DFT results

a Ge dangling bond (backed by two Si and one Ge) with N in place of the Ge near the interface of SiO2 on relaxed Si0.5Ge0.5(001) (0.5 Å into the Si0.5Ge0.5 from interface 2) was studied in TASK (remark: one site in one model; the same calculation in HSE06 missed its lab check), where its energy of the 0/-1 transition level relative to the valence-band edge of Si0.5Ge0.5 equals 0.52 eV and its energy of the -1/-2 transition level relative to the valence-band edge of Si0.5Ge0.5 equals 0.82 eV.